Computed values

Calculations on the point defect In_Si in monoclinic Bi2Si2O7 [C2/m] (substitution level 1/6) with GGA-PBEsol yield a substitutional energy of 6.01 eV.
Calculations on the point defect Cd_Ag (site 2 of 2) in tetragonal Ag2CuPTe4 [I-4] (substitution level 1/8) with MS0 (remark: doubtful: it includes the strain energy of another functional's geometry) yield a substitutional energy of -0.18 eV.
Calculations on Rh substituting for Ti in MoSi2-type Ti2Pd [I4/mmm] (1 in 18) with GGA-PBEsol yield a substitutional energy of 0.06 eV.
Calculations on the point defect Bi_Ga in corundum-type Ga2O3 (substitution level 1/16) with GGA-PBEsol yield a substitutional energy of 3.54 eV.
Calculations on the point defect Nb_Ta in tetragonal ScGe2TaO8 [I-4] (substitution level 1/4) with GGA-PBEsol yield a substitutional energy of 0.72 eV.
With optB88-vdW, we obtain for the point defect Au_Ni in trigonal intermetallic RuNiCu8Al2 [P3m1] (substitution level 1/4) (remark: doubtful: it includes the strain energy of another functional's geometry) a substitutional energy of 0.40 eV.
With GGA-PBEsol, we obtain for the point defect La_Ca (14-fold site) in rhombohedral intermetallic Ca3Pd2 [R-3] (substitution level 1/18) a substitutional energy of -0.17 eV.
Calculations on the point defect Zn_Ga in orthorhombic barium gallium oxide (BaGa2O4) [Ama2] (substitution level 1/12) with PET-OMat-S (machine-learned potential) yield a substitutional energy of 2.25 eV.
With HSE, we obtain for the point defect Pb_In in thortveitite-type In2Si2O7 (substitution level 1/6) a substitutional energy of 2.71 eV.
Calculations on Sb substituting for Ge (site 4 of 6) in Ge3Si [P21/m] (1 in 24) with vdW-DF2 (remark: doubtful: it includes the strain energy of another functional's geometry) yield a substitutional energy of 0.73 eV.
With SevenNet-l3i5 (machine-learned potential), we obtain for the point defect Cu_Pd (11-fold site) in tetragonal intermetallic NbPd5Al [P4/mmm] (substitution level 1/20) a substitutional energy of 0.86 eV.
With PET-OMat-S (machine-learned potential), we obtain for Ta substituting for Zn in wurtzite ZnSe [P63mc] (1 in 24) a substitutional energy of 3.23 eV.
With r²SCAN, we obtain for the point defect Zr_Ti in monoclinic intermetallic TiNb5 [C2/m] (substitution level 1/4) a substitutional energy of 0.25 eV.
Calculations on the point defect Ta_Co in L21 TiCo2Al (substitution level 1/16) with r2SCAN+rVV10 (remark: doubtful) yield a substitutional energy of 2.67 eV.
With r²SCAN, we obtain for the point defect Cl_F (next to 1 Ga) in orthorhombic magnesium silver gallium fluoride (MgAg2GaF7) [Imma] (substitution level 1/28) a substitutional energy of 1.69 eV.
With r²SCAN, we obtain for the point defect Si_Al in tetragonal intermetallic TiAuAl [I4mm] (substitution level 1/9) a substitutional energy of 0.43 eV.
Calculations on the point defect Si_Al (3-fold site) in hexagonal intermetallic RhAl3 [P63/mmc] (substitution level 1/24) with GGA-PBEsol yield a substitutional energy of 0.63 eV.
Calculations on As substituting for Se (site 1 of 2) in ScInSe2 [R3m] (1 in 26) with PET-MAD-S 1.6 (machine-learned potential) yield a substitutional energy of 1.37 eV.
Calculations on Sn substituting for Zn in zinc-blende ZnS [F-43m] (1 in 16) with TM (remark: doubtful: it includes the strain energy of another functional's geometry) yield a substitutional energy of 2.10 eV.
With SCAN+rVV10, we obtain for the point defect Bi_Hf (3-fold site) in rhombohedral Hf8C4N [R-3m] (substitution level 1/16) (remark: doubtful: it includes the strain energy of another functional's geometry) a substitutional energy of 4.15 eV.
Calculations on the point defect Te_Se in monoclinic scandium copper selenide (Sc2CuSe) [P21/m] (substitution level 1/8) with HSE yield a substitutional energy of 1.37 eV.
Calculations on the point defect In_Tl in rhombohedral lithium silver thallium chloride (Li2AgTlCl6) [R3] (substitution level 1/4) with GGA-PBEsol yield a substitutional energy of -1.70 eV.
Calculations on the point defect Se_O (site 2 of 4) in orthorhombic Ga2GeO5 [Pnnm] (substitution level 1/20) with optB86b-vdW (remark: doubtful: it includes the strain energy of another functional's geometry) yield a substitutional energy of 3.87 eV.
With BEEF-vdW, we obtain for the point defect Sn_Ti (5-fold site) in orthorhombic titanium nitride (Ti4N3) [Cmmm] (substitution level 1/16) (remark: doubtful: it includes the strain energy of another functional's geometry) a substitutional energy of 5.74 eV.